DFT results

orthorhombic EuHgSnS$_{4}$ (#40) by PBEsol+U (remark: signs depend on the cell's orientation) => piezoelectric stress constant (e$_{15}$) -0.05 C m⁻², piezoelectric stress constant (e$_{24}$) -0.22 C m⁻², piezoelectric stress constant (e$_{31}$) -0.01 C m⁻², piezoelectric stress constant (e$_{32}$) -0.36 C m⁻², piezoelectric stress constant (e$_{33}$) -0.08 C m⁻²
triclinic LiC$_{5}$H$_{3}$O$_{2}$N$_{4}$·2H$_{2}$O (#1) by r2SCAN+rVV10 and r2SCAN (remark: signs depend on the cell's orientation) => piezoelectric stress constant (e$_{21}$) 0.06 C m⁻², piezoelectric stress constant (e$_{22}$) 0.03 C m⁻², piezoelectric stress constant (e$_{23}$) -0.19 C m⁻², piezoelectric stress constant (e$_{24}$) -0.01 C m⁻², piezoelectric stress constant (e$_{25}$) 0.10 C m⁻², piezoelectric stress constant (e$_{26}$) -0.17 C m⁻²
BaAg2SiSeS3 (P1) by r²SCAN (remark: signs depend on the cell's orientation) => piezoelectric stress constant (e$_{21}$) -0.10 C m⁻², piezoelectric stress constant (e$_{22}$) 0.10 C m⁻², piezoelectric stress constant (e$_{23}$) 0.07 C m⁻², piezoelectric stress constant (e$_{24}$) -0.07 C m⁻², piezoelectric stress constant (e$_{25}$) -0.02 C m⁻², piezoelectric stress constant (e$_{26}$) -0.01 C m⁻²
monoclinic InGa$_{2}$N$_{3}$ (#9) by r²SCAN (remark: signs depend on the cell's orientation) => piezoelectric stress constant (e$_{31}$) 0.26 C m⁻², piezoelectric stress constant (e$_{32}$) 0.27 C m⁻², piezoelectric stress constant (e$_{33}$) -0.57 C m⁻², piezoelectric stress constant (e$_{35}$) -0.03 C m⁻²
AgGaSeS (Cc) by r²SCAN (remark: signs depend on the cell's orientation) => piezoelectric stress constant (e$_{11}$) -0.07 C m⁻², piezoelectric stress constant (e$_{12}$) 0.01 C m⁻², piezoelectric stress constant (e$_{13}$) -0.01 C m⁻², piezoelectric stress constant (e$_{15}$) -0.27 C m⁻², piezoelectric stress constant (e$_{24}$) 0.32 C m⁻², piezoelectric stress constant (e$_{26}$) 0.07 C m⁻²
trigonal Cs$_{4}$Au$_{6}$S$_{5}$ (#157) by r2SCAN+rVV10 and r2SCAN (remark: signs depend on the cell's orientation) => piezoelectric stress constant (e$_{11}$) -0.05 C m⁻², piezoelectric stress constant (e$_{15}$) -0.02 C m⁻², piezoelectric stress constant (e$_{31}$) -0.08 C m⁻², piezoelectric stress constant (e$_{33}$) -0.07 C m⁻²
hexagonal CuAuAl$_{2}$O$_{4}$ (#187) by r²SCAN (remark: signs depend on the cell's orientation) => piezoelectric stress constant (e$_{22}$) -0.05 C m⁻²
LiP5 (Pna21) by r²SCAN (remark: signs depend on the cell's orientation) => piezoelectric stress constant (e$_{15}$) 0.04 C m⁻², piezoelectric stress constant (e$_{24}$) 0.40 C m⁻², piezoelectric stress constant (e$_{31}$) -0.27 C m⁻², piezoelectric stress constant (e$_{32}$) -0.02 C m⁻², piezoelectric stress constant (e$_{33}$) -0.51 C m⁻²
orthorhombic MgSiN2 (Pna21) by r²SCAN (remark: signs depend on the cell's orientation) => piezoelectric stress constant (e$_{15}$) -0.44 C m⁻², piezoelectric stress constant (e$_{24}$) -0.30 C m⁻², piezoelectric stress constant (e$_{31}$) -0.57 C m⁻², piezoelectric stress constant (e$_{32}$) -0.79 C m⁻², piezoelectric stress constant (e$_{33}$) 1.43 C m⁻²
CaAlSiO4(OH) (P212121) by r²SCAN (remark: signs depend on the cell's orientation) => piezoelectric stress constant (e$_{14}$) 0.22 C m⁻², piezoelectric stress constant (e$_{25}$) 0.00 C m⁻², piezoelectric stress constant (e$_{36}$) 0.06 C m⁻²
Ga2S3 (Cm) by r2SCAN+rVV10 and r2SCAN (remark: signs depend on the cell's orientation) => piezoelectric stress constant (e$_{11}$) 0.10 C m⁻², piezoelectric stress constant (e$_{12}$) -0.06 C m⁻², piezoelectric stress constant (e$_{13}$) -0.12 C m⁻², piezoelectric stress constant (e$_{15}$) -0.05 C m⁻², piezoelectric stress constant (e$_{24}$) -0.02 C m⁻², piezoelectric stress constant (e$_{26}$) -0.10 C m⁻²
Hf2Pt2AlBi (I-42d) by r²SCAN (remark: signs depend on the cell's orientation) => piezoelectric stress constant (e$_{14}$) -0.07 C m⁻², piezoelectric stress constant (e$_{36}$) 0.04 C m⁻²
orthorhombic AuF$_{4}$ (#43) by r2SCAN and HSE06 (remark: signs depend on the cell's orientation) => piezoelectric stress constant (e$_{15}$) 0.02 C m⁻², piezoelectric stress constant (e$_{24}$) 0.04 C m⁻², piezoelectric stress constant (e$_{31}$) -0.12 C m⁻², piezoelectric stress constant (e$_{32}$) -0.14 C m⁻², piezoelectric stress constant (e$_{33}$) -0.17 C m⁻²
rhombohedral GeNb$_{2}$O$_{6}$ (#146) by r²SCAN (remark: signs depend on the cell's orientation) => piezoelectric stress constant (e$_{11}$) 0.02 C m⁻², piezoelectric stress constant (e$_{14}$) -0.01 C m⁻², piezoelectric stress constant (e$_{15}$) -0.45 C m⁻², piezoelectric stress constant (e$_{22}$) 0.63 C m⁻², piezoelectric stress constant (e$_{31}$) -0.10 C m⁻², piezoelectric stress constant (e$_{33}$) 0.14 C m⁻²
monoclinic MgCdTeSe (#9) by r2SCAN+rVV10 and r2SCAN (remark: signs depend on the cell's orientation) => piezoelectric stress constant (e$_{11}$) 0.01 C m⁻², piezoelectric stress constant (e$_{12}$) -0.05 C m⁻², piezoelectric stress constant (e$_{13}$) -0.03 C m⁻², piezoelectric stress constant (e$_{15}$) 0.18 C m⁻², piezoelectric stress constant (e$_{24}$) -0.19 C m⁻², piezoelectric stress constant (e$_{26}$) 0.01 C m⁻²
tetragonal FeGa$_{2}$S$_{4}$ (#121) by r2SCAN and HSE06 (remark: signs depend on the cell's orientation) => piezoelectric stress constant (e$_{14}$) -0.06 C m⁻², piezoelectric stress constant (e$_{36}$) 0.07 C m⁻²
tetragonal ZnSnP$_{2}$ (#115) by r²SCAN (remark: signs depend on the cell's orientation) => piezoelectric stress constant (e$_{15}$) 0.02 C m⁻², piezoelectric stress constant (e$_{31}$) -0.01 C m⁻²
YAgBi2S5 (Cmc21) by r2SCAN+rVV10 and r2SCAN (remark: signs depend on the cell's orientation) => piezoelectric stress constant (e$_{15}$) 2.16 C m⁻², piezoelectric stress constant (e$_{24}$) -0.51 C m⁻², piezoelectric stress constant (e$_{31}$) -0.11 C m⁻², piezoelectric stress constant (e$_{32}$) 0.31 C m⁻², piezoelectric stress constant (e$_{33}$) 0.51 C m⁻²
rhombohedral Li$_{7}$SbO$_{6}$ (#146) by r²SCAN (remark: signs depend on the cell's orientation) => piezoelectric stress constant (e$_{11}$) 0.35 C m⁻², piezoelectric stress constant (e$_{14}$) -0.09 C m⁻², piezoelectric stress constant (e$_{15}$) -0.23 C m⁻², piezoelectric stress constant (e$_{22}$) -0.24 C m⁻², piezoelectric stress constant (e$_{31}$) -0.26 C m⁻², piezoelectric stress constant (e$_{33}$) -0.20 C m⁻²
rhombohedral K$_{3}$B$_{6}$O$_{10}$Br (#160) by r²SCAN (remark: signs depend on the cell's orientation) => piezoelectric stress constant (e$_{15}$) -0.08 C m⁻², piezoelectric stress constant (e$_{22}$) 0.03 C m⁻², piezoelectric stress constant (e$_{31}$) -0.08 C m⁻², piezoelectric stress constant (e$_{33}$) 0.26 C m⁻²
hexagonal Sr$_{3}$Ta$_{6}$Si$_{4}$O$_{26}$ (#189) by r²SCAN (remark: signs depend on the cell's orientation) => piezoelectric stress constant (e$_{11}$) -1.02 C m⁻²
triclinic ScAlV$_{2}$O$_{6}$ (#1) by r2SCAN+U and HSE06 (remark: signs depend on the cell's orientation) => piezoelectric stress constant (e$_{31}$) 0.29 C m⁻², piezoelectric stress constant (e$_{32}$) 0.11 C m⁻², piezoelectric stress constant (e$_{33}$) -0.08 C m⁻², piezoelectric stress constant (e$_{34}$) -0.27 C m⁻², piezoelectric stress constant (e$_{35}$) -0.05 C m⁻², piezoelectric stress constant (e$_{36}$) -0.09 C m⁻²
triclinic Cu$_{5}$Sc$_{5}$O$_{13}$ (#1) by PBEsol+U (remark: signs depend on the cell's orientation) => piezoelectric stress constant (e$_{11}$) 0.29 C m⁻², piezoelectric stress constant (e$_{12}$) 1.59 C m⁻², piezoelectric stress constant (e$_{13}$) 1.11 C m⁻², piezoelectric stress constant (e$_{14}$) -0.26 C m⁻², piezoelectric stress constant (e$_{15}$) 0.25 C m⁻², piezoelectric stress constant (e$_{16}$) -0.34 C m⁻²
BaAl2SiS6 (P1) by r²SCAN (remark: signs depend on the cell's orientation) => piezoelectric stress constant (e$_{11}$) 0.20 C m⁻², piezoelectric stress constant (e$_{12}$) 0.00 C m⁻², piezoelectric stress constant (e$_{13}$) 0.08 C m⁻², piezoelectric stress constant (e$_{14}$) -0.10 C m⁻², piezoelectric stress constant (e$_{15}$) -0.23 C m⁻², piezoelectric stress constant (e$_{16}$) 0.07 C m⁻²
CoV5O12 (P1) by r2SCAN+U and HSE06 (remark: signs depend on the cell's orientation) => piezoelectric stress constant (e$_{11}$) -0.05 C m⁻², piezoelectric stress constant (e$_{12}$) -0.14 C m⁻², piezoelectric stress constant (e$_{13}$) 0.05 C m⁻², piezoelectric stress constant (e$_{14}$) 0.01 C m⁻², piezoelectric stress constant (e$_{15}$) -0.04 C m⁻², piezoelectric stress constant (e$_{16}$) -0.02 C m⁻²
orthorhombic PbB$_{5}$O$_{7}$F$_{3}$ (#36) by r²SCAN (remark: signs depend on the cell's orientation) => piezoelectric stress constant (e$_{15}$) -0.09 C m⁻², piezoelectric stress constant (e$_{24}$) -0.01 C m⁻², piezoelectric stress constant (e$_{31}$) -0.13 C m⁻², piezoelectric stress constant (e$_{32}$) 0.14 C m⁻², piezoelectric stress constant (e$_{33}$) 0.45 C m⁻²
monoclinic CuMgMn$_{3}$O$_{8}$ (#8) by r2SCAN+U and HSE06 (remark: signs depend on the cell's orientation) => piezoelectric stress constant (e$_{31}$) 0.00 C m⁻², piezoelectric stress constant (e$_{32}$) -0.05 C m⁻², piezoelectric stress constant (e$_{33}$) -0.45 C m⁻², piezoelectric stress constant (e$_{35}$) 0.04 C m⁻²
monoclinic Li$_{2}$ZnSnSe$_{4}$ (#7) by r²SCAN (remark: signs depend on the cell's orientation) => piezoelectric stress constant (e$_{11}$) -0.16 C m⁻², piezoelectric stress constant (e$_{12}$) 0.10 C m⁻², piezoelectric stress constant (e$_{13}$) 0.12 C m⁻², piezoelectric stress constant (e$_{15}$) -0.01 C m⁻², piezoelectric stress constant (e$_{24}$) 0.01 C m⁻², piezoelectric stress constant (e$_{26}$) 0.10 C m⁻²
trigonal Ge$_{3}$TeSe$_{2}$ (#156) by r2SCAN+rVV10 and r2SCAN (remark: signs depend on the cell's orientation) => piezoelectric stress constant (e$_{15}$) 2.66 C m⁻², piezoelectric stress constant (e$_{22}$) 1.22 C m⁻², piezoelectric stress constant (e$_{31}$) -0.10 C m⁻², piezoelectric stress constant (e$_{33}$) 2.23 C m⁻²
rhombohedral ZnCr$_{2}$TiO$_{6}$ (#146) by r2SCAN+U and HSE06 (remark: signs depend on the cell's orientation) => piezoelectric stress constant (e$_{11}$) -0.26 C m⁻², piezoelectric stress constant (e$_{14}$) 0.14 C m⁻², piezoelectric stress constant (e$_{15}$) -0.87 C m⁻², piezoelectric stress constant (e$_{22}$) -0.43 C m⁻², piezoelectric stress constant (e$_{31}$) -0.93 C m⁻², piezoelectric stress constant (e$_{33}$) -0.20 C m⁻²
rhombohedral Ti$_{2}$Ru$_{3}$As$_{2}$ (#160) by r²SCAN (remark: signs depend on the cell's orientation) => piezoelectric stress constant (e$_{15}$) 0.30 C m⁻², piezoelectric stress constant (e$_{22}$) 0.49 C m⁻², piezoelectric stress constant (e$_{31}$) -0.29 C m⁻², piezoelectric stress constant (e$_{33}$) 0.17 C m⁻²
orthorhombic NaEuAsS$_{4}$ (#40) by PBEsol+U (remark: signs depend on the cell's orientation) => piezoelectric stress constant (e$_{15}$) 0.44 C m⁻², piezoelectric stress constant (e$_{24}$) -0.20 C m⁻², piezoelectric stress constant (e$_{31}$) 0.39 C m⁻², piezoelectric stress constant (e$_{32}$) -0.15 C m⁻², piezoelectric stress constant (e$_{33}$) -0.31 C m⁻²